{"formula": "Cl-terminated Si(100)-(2×1) (one Cl per dimer atom)", "case": "surface Si atom (bonded to 3 Si, and to C of the adsorbate; 1.9 Å below the adsorbate-free surface's top heavy atom) beside reacted GaMe3 (split into C2H6ClGa (with Cl from the slab, with no bond to the surface) and CH3 (on Si)), 0.85 nm⁻² coverage", "xc": "HSE06 ΔSCF on r²SCAN+rVV10 geometries", "remark": "its lab check passed, but had no case like this; other products may be lower", "silicon 2p3/2 ionisation energy referred to the adsorbate-free surface's vacuum level after calibration against a single measured line [eV]": 105.24, "silicon 2p3/2 core-electron binding energy shift (ΔCEBE) from the same level in the substrate [eV]": 0.17}
{"formula": "dehydrated a-SiO₂ (strained, exposed Si sites, 1.4 free OH nm⁻²)", "case": "surface Si atom (bonded to 4 O, and to O of the adsorbate; 1.5 Å below the adsorbate-free surface's top heavy atom) beside intact adsorbed BuPO3H2, 0.69 nm⁻² coverage", "xc": "r²SCAN ΔSCF on r²SCAN+rVV10 geometries", "remark": "its lab check passed, but had no case like this; one small patch, and a learned potential made the glass; the surface is metastable, as it has a lower form; at best metastable, as a reacted form is lower", "silicon 2p3/2 ionisation energy referred to the adsorbate-free surface's vacuum level after calibration against a single measured line [eV]": 109.62, "silicon 2p3/2 core-electron binding energy shift (ΔCEBE) from the same level in the substrate [eV]": 0.81, "initial-state contribution to the Si 2p3/2 core-level shift relative to the substrate peak [eV]": 1.03, "final-state (screening) contribution to the Si 2p3/2 binding energy shift from the substrate line [eV]": -0.22}